Calculated properties

[HSE06] tetragonal Sn2SeO5 in P-421c, on the lattice of Sn2SO5: theoretical Eg^dir = 3.947 eV
[HSEsol] monoclinic KScSiSe2S2 in P21: theoretical Eg^dir = 2.952 eV
[PBEsol] Zn2NF in I41/amd: theoretical Eg^dir = 0.507 eV
[M11] YCuSn2S4 in P2/m: theoretical Eg^dir = 5.370 eV
[HSE06] Sn5STe4 in R3m, +3% biaxial strain in the (11-20) plane, other dimensions held: theoretical Eg^dir = 0.304 eV
[PBEsol] monoclinic Ga6PAs5 in Cm, -2% biaxial strain in the (010) plane: theoretical Eg^dir = 0.715 eV
[HSE03] triclinic NiSe5SF2 in P1: theoretical Eg^dir = 2.024 eV
[RS-DDH] tetragonal Cs4RbAuO2Te in P4/mmm: theoretical Eg^dir = 3.136 eV